Computed values

r2SCAN+rVV10 shifted to the HSE06 gap run on barium strontium sulfide BaSrS2 [R3m, No. 160] finished: refractive index at long wavelengths = 2.10, electronic permittivity = 4.43, refractive index at 589 nm = 2.19, birefringence at long wavelengths = 0.052, birefringence at 589 nm = 0.065, Abbe number = 18
DFT-r2SCAN run on magnesium nickel gallium germanide Mg3NiGa3Ge2 [P-62m, No. 189] finished: interband ε2 (3 eV) = 23, interband ε2 (5 eV) = 7.4
r2SCAN+rVV10 run on Na3Pm2BiTe6 [C2/m] finished: distance to the next valence band = 0.00 eV
r2SCAN+rVV10 run on C12H16N4Na [C2/c, No. 15] finished: bulk over shear modulus = 2.55, longitudinal sound speed = 3.64 km/s, transverse sound speed = 1.85 km/s, mean sound speed = 2.07 km/s, Debye temperature = 294 K, minimum lattice thermal conductivity = 0.93 W/(m K)
r2SCAN+U run on Mo(S2O5)(SO4) [Cc, No. 9] finished: energy above hull = 66 meV/atom, density = 2.88 g/cm³
DFT-r2SCAN run on Sc-Ag-Ga compound Sc2AgGa3 [Fmmm, No. 69] finished: electrons per atom (filled shells, Sc 3d) = 1.9, band centre from the Fermi level (filled shells, Sc 3d) = -1.83 eV, electrons per atom (filled shells, Ag 4d) = 9.7, band centre from the Fermi level (filled shells, Ag 4d) = -5.60 eV, electrons per atom (filled shells, Ga 4s) = 1.1, band centre from the Fermi level (filled shells, Ga 4s) = -7.03 eV
DFT-r2SCAN run on Sr-Ga compound Sr5Ga9 [R-3m, No. 166] finished: calculated band gap = 0.0 eV
DFT-r2SCAN run on La-Y-Mg-Au compound LaYMg2Au4 [R-3m, No. 166] finished: unscreened plasma energy of free electrons = 5.05 eV, least unscreened plasma energy over polarisations = 3.92 eV, lowest plasmon = 11.39 eV, plasmonic quality −ε1/ε2 at 633 nm = 0.78, sunlight absorbed by an opaque piece = 34 %, daylight through a 10 nm film = 42 %
DFT-r2SCAN run on nickel copper silicide Ni4Cu2Si7 [C2/m, No. 12] (remark: metallic, and in good metals electrons carry most of the heat) finished: bulk over shear modulus = 2.17, longitudinal sound speed = 6.94 km/s, transverse sound speed = 3.71 km/s, mean sound speed = 4.14 km/s, Debye temperature = 524 K, minimum lattice thermal conductivity = 1.4 W/(m K)
DFT-HSE06 run on strontium zinc molybdenum nitride Sr2ZnMoN4 [Pmmn, No. 59] finished: calculated least direct gap = 2.45 eV, calculated band gap with spin-orbit coupling = 2.42 eV
DFT-r2SCAN run on La-Mg-Rh compound La2MgRh2 [Immm, No. 71] finished: wavelength (dip in reflectance) = 490 nm, reflectance (dip in reflectance) = 47 %
r2SCAN+rVV10 run on rubidium rhodium arsenide RbRhAs [P4/nmm, No. 129] finished: electrons per atom (filled shells, As 4p) = 3.7, band centre from the Fermi level (filled shells, As 4p) = -4.14 eV
DFT-HSE06 run on C28H32CdN2O4P2S4 [P-1] finished: calculated band gap = 2.8 eV
DFT-r2SCAN run on Y6SbP3Se2 [C2/m] finished: reflectance (450 nm) = 30 %, reflectance (550 nm) = 27 %, reflectance (633 nm) = 25 %, reflectance (650 nm) = 25 %
DFT-HSE06 run on C10H18MnN4O10 [C2/m] finished: sizes of the largest moments within atomic spheres (Mn) = 4.30 μB
DFT-r2SCAN run on Ta-Nb-W compound Ta3Nb2W [Imma, No. 74] finished: nearest neighbours (Ta–W) = 2.79 Å, nearest neighbours (Ta–Nb) = 2.84 Å